DFT results

interstitial H at the (10 -6 -4 1)/(8 -6 -2 -9) asymmetric grain boundary (70°) of hcp Ru (MLFF-screened site, rank 1 out of 112 counting from the most stable, areal solute concentration 0.99 atoms/nm²) was studied in PBEsol + Landauer transport (remark: the same calculation in r2SCAN missed its lab check on pure metals' clean boundaries), where its specific resistance added to the clean boundary's equals 0.008 fΩ m², its specific resistance equals 0.771 fΩ m², its mean electron reflection probability (incident from the (10 -6 -4 1) grain) equals 51.8 %, its mean electron reflection probability (incident from the (8 -6 -2 -9) grain) equals 57.7 % and its Landauer conductance per area equals 0.7103 ×10¹⁵ S/m².

Within PBEsol + Landauer transport, interstitial C at the asymmetric 48.9° grain boundary (1 -4 0)/(-10 -2 7) (Σ51) in bcc Mo (site ranked 117 of 123 from the most stable by a learned potential, 0.81 solute atoms per nm²) (remark: the same calculation in r2SCAN missed its lab check on pure metals' clean boundaries) is found to have a specific resistance added to the clean boundary's of 0.026 fΩ m², a specific resistance of 1.01 fΩ m², a mean electron reflection probability (incident from the (1 -4 0) grain) of 56.9 %, a mean electron reflection probability (incident from the (-10 -2 7) grain) of 54.7 % and a Landauer conductance per area of 0.5536 ×10¹⁵ S/m².

Ag on the Al site at the Σ3 (112)[1-10] symmetric tilt grain boundary of CsCl-type NiAl (boundary loaded with 1.24 solute atoms per nm²) was studied in r2SCAN + Landauer transport (remark: this method missed its lab check on pure metals' clean boundaries; may not be converged), where its specific resistance added to the clean boundary's equals 0.026 fΩ m², its specific resistance equals 0.317 fΩ m², its mean electron reflection probability equals 24.9 % and its Landauer conductance per area equals 0.7861 ×10¹⁵ S/m².

N at the Σ5 (210)[001] symmetric tilt grain boundary of Ir (fcc) (interstitial, 1.21 solute atoms/nm²) was studied in PBEsol + Landauer transport (remark: the same calculation in r2SCAN missed its lab check on pure metals' clean boundaries; may not be converged), where its specific resistance added to the clean boundary's equals 0.049 fΩ m², its specific resistance equals 0.500 fΩ m², its mean electron reflection probability equals 50.8 % and its Landauer conductance per area equals 1.015 ×10¹⁵ S/m².

P at the Σ3 (111)[1-10] symmetric tilt grain boundary in bcc W (interstitial, 2.87 solute atoms per nm²) was studied in LAK + Landauer transport (remark: the same calculation in r2SCAN missed its lab check on pure metals' clean boundaries; the functionals differ widely on the added resistance; may not be converged; the boundary changed form in its last relaxation), where its specific resistance added to the clean boundary's equals 0.010 fΩ m², its specific resistance equals 1.68 fΩ m², its mean electron reflection probability equals 55.4 % and its Landauer conductance per area equals 0.3287 ×10¹⁵ S/m².

Within PBEsol + Landauer transport, Si substituting for Al at the Σ11 (113)[1-10] symmetric tilt grain boundary in L12 Al3Sc (boundary loaded with 1.81 solute atoms per nm²) (remark: the same calculation in r2SCAN missed its lab check on pure metals' clean boundaries; may not be converged) is found to have a specific resistance added to the clean boundary's of -0.010 fΩ m², a specific resistance of 1.71 fΩ m², a mean electron reflection probability of 49.5 % and a Landauer conductance per area of 0.2903 ×10¹⁵ S/m².

the fcc Cu Σ9 (221)[1-10] symmetrical tilt grain boundary containing W (substituted for Cu, areal solute concentration 2.61 atoms/nm²) was studied in PBEsol + Landauer transport (remark: the same calculation in r2SCAN missed its lab check on pure metals' clean boundaries; may not be converged), where its specific resistance added to the clean boundary's equals 1.03 fΩ m², its specific resistance equals 1.28 fΩ m², its mean electron reflection probability equals 59.3 % and its Landauer conductance per area equals 0.4635 ×10¹⁵ S/m².

Within r2SCAN + Landauer transport, S substituting for Co at the Σ9 (221)[1-10] symmetric tilt grain boundary in fluorite CoSi2 (boundary loaded with 2.36 solute atoms per nm²) (remark: this method missed its lab check on pure metals' clean boundaries; the solute hardly binds there; the solute's site lies off the boundary plane; the solute changed the boundary's structure; may not be converged) is found to have a specific resistance added to the clean boundary's of 0.9 fΩ m², a specific resistance of 2.88 fΩ m², a mean electron reflection probability of 70.1 % and a Landauer conductance per area of 0.2431 ×10¹⁵ S/m².

Within LAK + Landauer transport, H at the (3 -4 0)/(2 -11 10) Σ75 asymmetric GB (52.2°) of fcc Rh (lowest-lying configuration found, 3.69 solute atoms nm⁻²) (remark: the same calculation in r2SCAN missed its lab check on pure metals' clean boundaries) is found to have a specific resistance added to the clean boundary's of 0.015 fΩ m², a specific resistance of 0.417 fΩ m², a mean electron reflection probability (incident from the (3 -4 0) grain) of 49.6 %, a mean electron reflection probability (incident from the (2 -11 10) grain) of 49.2 % and a Landauer conductance per area of 1.184 ×10¹⁵ S/m².

a symmetric Σ5 [001] tilt grain boundary on the (310) plane of CsCl-type RuAl containing P in place of Ru (boundary loaded with 1.18 solute atoms per nm²) was studied in PBEsol + Landauer transport (remark: the same calculation in r2SCAN missed its lab check on pure metals' clean boundaries; may not be converged), where its specific resistance added to the clean boundary's equals -0.040 fΩ m², its specific resistance equals 2.21 fΩ m², its mean electron reflection probability equals 74.3 % and its Landauer conductance per area equals 0.3367 ×10¹⁵ S/m².

Within PBEsol + Landauer transport, Al replacing Si at a (011) twin boundary in NiSi (MnP-type) (boundary loaded with 1.51 solute atoms per nm²) (remark: the same calculation in r2SCAN missed its lab check on pure metals' clean boundaries; the solute hardly binds there; the solute's site lies off the boundary plane; may not be converged) is found to have a specific resistance added to the clean boundary's of 0.2 fΩ m², a specific resistance of 1.98 fΩ m², a mean electron reflection probability of 53.0 % and a Landauer conductance per area of 0.2676 ×10¹⁵ S/m².

θ-CuAl2 (101)[010] STGB containing Zn substituted for Al (boundary loaded with 1.08 solute atoms per nm²) was studied in LAK + Landauer transport (remark: the same calculation in r2SCAN missed its lab check on pure metals' clean boundaries; a lower structure of the clean boundary exists; may not be converged), where its specific resistance added to the clean boundary's equals -0.013 fΩ m², its specific resistance equals 0.664 fΩ m², its mean electron reflection probability equals 38.8 % and its Landauer conductance per area equals 0.5852 ×10¹⁵ S/m².

Within PBEsol + Landauer transport, Ag substituting for Mo at the (112)[1-10] symmetric tilt grain boundary in C11b MoSi2 (1.22 solute atoms per nm²) (remark: the same calculation in r2SCAN missed its lab check on pure metals' clean boundaries; may not be converged; sensitive to the cell, as the crystal has few channels) is found to have a specific resistance added to the clean boundary's of -3.8 fΩ m², a specific resistance of 9.92 fΩ m², a mean electron reflection probability of 58.9 % and a Landauer conductance per area of 0.05934 ×10¹⁵ S/m².

substitutional S (on Ti) at the (011) twin interface in Strukturbericht C54 TiSi2 (3.53 solute atoms per square nanometre, a-axis shortest, c-axis longest) was studied in LAK + Landauer transport (remark: the same calculation in r2SCAN missed its lab check on pure metals' clean boundaries; may not be converged), where its specific resistance added to the clean boundary's equals 1.19 fΩ m², its specific resistance equals 2.01 fΩ m², its mean electron reflection probability equals 55.3 % and its Landauer conductance per area equals 0.2753 ×10¹⁵ S/m².